First-principles data

alpha-Al<sub>2</sub>O<sub>3</sub>, platinum dopant on an aluminum site (Pt<sub>Al</sub>), net spin 2 μB at charge -1 and 1 μB at charge -2 by r²SCAN (remark: one charge is never the lowest (negative U)) → ΔQ (-1/-2) 8.78 amu^½ Å, maximum atomic displacement between charge states -1 and -2 0.60 Å
InP, selenium-hydrogen pair (Se<sub>P</sub>–H<sub>i</sub>), charge 0, C3v symmetry, local vibrational mode: the highest of 2 found about its light atoms, mainly a stretch of In-H by HSE06 at r2SCAN's lattice (remark: rough, as the stretch pulls hard on its neighbours) → harmonic wavenumber for a supercell of 64 lattice sites with single-k-point sampling 1333 1/cm
initially clean Ge(100)-p(2×2) (asymmetric dimers) with 0.8 O/nm² added, recoil ejection of O from the surface, kick along the outward normal to the O atom, which has 2 O-Ge bonds to the surface and is outermost, 1.28 nm² cell at 0 K, one trajectory after a recoil of 7.036 eV by r2SCAN molecular dynamics → magnetisation integrated within the O's atomic spheres at t = 82.37 fs 1.43 μB
an Al vacancy near the interface of Al2O3 on Al0.25Ga0.75N(0001), 6.0 Å into the Al0.25Ga0.75N from interface 1, the Ga face, (0001), of Al0.25Ga0.75N against Al2O3, at a site bonded to 4 N by r²SCAN (remark: one site in one model; the defect moves or rebonds away from this site; a broken-symmetry spin state; the same calculation in HSE06 missed its lab check) → effective electron correlation energy, U_eff, of the defect in charge state +2 -0.25 eV, effective electron correlation energy, U_eff, of the defect in charge state +1 -0.05 eV
F/NH-terminated a-Si<sub>3</sub>N<sub>4</sub> (4.3 F/nm², 4.3 NH/nm²), etch step H(g) → H (on the site's neighbour N), with none of the surface's bonds parted (the first reaction of H• near the Si-N back bond (to *NH) of (*N)2(*NH)SiF), near the site: one N that starts bonded to H at 1.01, Si at 1.69 and Si at 1.71 Å, 1.16 nm² cell by transition-state theory on rev-vdW-DF2//r2SCAN+rVV10 (remark: r2SCAN+rVV10 missed its lab check on barriers; another bond may react more easily; its edge-sharing tetrahedra may be unusually reactive; one patch of a glass that a learned potential made; one site of one small amorphous model; semilocal DFT tends to lower or remove radicals' barriers; the surface is metastable, as it has a lower form) → log10 of the forward rate per vacant site (s⁻¹) from the gas at a reactant partial pressure of 1 Torr and 25 °C -3.3, log10 of the forward rate per vacant site (s⁻¹) from the gas at a reactant partial pressure of 1 Torr and 250 °C 0.2, log10 of the forward rate per vacant site (s⁻¹) from the gas at a reactant partial pressure of 1 Torr and 600 °C 2.0
amorphous indium gallium oxide with an atomic In:Ga ratio of 3:1, O atom (bonded to 1 In and 2 Ga; 3.87 Å from the defect) at an O vacancy with one H 3.6 Å away (charge -1; as H on metal; the missing O was bonded to 3 In and 1 Ga; the metals nearest to the vacant site are Ga at 1.3 Å, In at 1.7 Å, In at 2.6 Å, In at 2.6 Å and In at 3.7 Å) by r²SCAN (remark: not checked against measurements; a learned potential made the glass; metals trap two of the electrons, and in HSE06 such forms are almost never as stable as charge +1; without the cell's charged background, about 0.2 eV higher per unit of positive charge; with the core hole its sign may differ) → O 1s binding energy shift without final-state effects, relative to the O average in the defect-free film -0.18 eV, initial-state chemical shift of the O 1s XPS binding energy from the same atom's defect-free value 0.02 eV
amorphous gallium zinc oxide with an atomic Ga:Zn ratio of 2:1, O atom (bonded to 2 Ga and 1 Zn at 1.84 to 2.01 Å), defect-free, quenched sample 5 by HSE06 on r2SCAN geometries (remark: such values missed their lab check; a learned potential made the glass) → ¹⁷O quadrupole coupling constant (C_Q) 6.25 MHz
gas-phase dissociative ionization e⁻ + SeCl(NHtBu) → Se(NHtBu) + Cl⁺ + 2 e⁻ by CCSD(T)//ωB97X-D3(BJ) (remark: not checked against measurements) → 0 K thermochemical threshold energy 15.43 eV
monoclinic HfO<sub>2</sub>(001) fluorinated with 7.6 bridging F/nm², recoil ejection of O from the surface, kick 25° from the outward normal at a random open azimuth to the O atom, which has 2 O-Hf bonds to the surface and lies 0.21 Å below the highest atom, 1.06 nm² cell at 0 K, one trajectory after a recoil of 13.11 eV by r2SCAN molecular dynamics → height gained by the oxygen atom after 5.13 fs 0.57 Å, height gained by the oxygen atom after 10.07 fs 1.03 Å, height gained by the oxygen atom after 16.87 fs 1.54 Å, height gained by the oxygen atom after 25.85 fs 2.05 Å, height gained by the oxygen atom after 37.25 fs 2.55 Å, height gained by the oxygen atom after 51.47 fs 3.03 Å
MoPt2-type Pt<sub>2</sub>W by r²SCAN (remark: not checked against measurements) → (ρ₀λ)_a, constant mean free path 5.08 ×10⁻¹⁶ Ω m², b-axis ρ₀λ figure of merit in the constant-mean-free-path approximation 11.1 ×10⁻¹⁶ Ω m², resistivity–mean free path product for transport along c, constant-λ approximation 19.2 ×10⁻¹⁶ Ω m², orientation-averaged ρ₀λ figure of merit in the constant-mean-free-path approximation 8.86 ×10⁻¹⁶ Ω m²
protonolysis reaction TaCl<sub>5</sub>(g) + HBr(g) → TaBrCl<sub>4</sub>(g) + HCl(g) by CCSD(T)//ωB97X-D3(BJ) (remark: the same calculation in ωB97M-V missed its lab check on activation energies; its basis overbinds saddles with such heavy atoms, so the barrier is probably too low) → activation enthalpy at 298 K relative to the separated reactants on the singlet surface 13.2 kJ/mol
reaction SiH<sub>2</sub>Cl<sub>2</sub>* → SiH<sub>2</sub>Cl* + Cl* on Ni-terminated δ-Ni<sub>2</sub>Si(100) (b < a < c) with 22.9 Ni per nm² preadsorbed, 1.05 nm² cell by optB88-vdW//rev-vdW-DF2 (remark: the same calculation in rev-vdW-DF2 missed its lab check on clean surfaces' barriers; an adsorbed state may be short-lived; it may split as it lands; the path may rise further; only an estimate, as no saddle converged; further bonds break past the saddle) → activation energy (E<sub>a</sub>) relative to the adsorbed reactant state 0.04 eV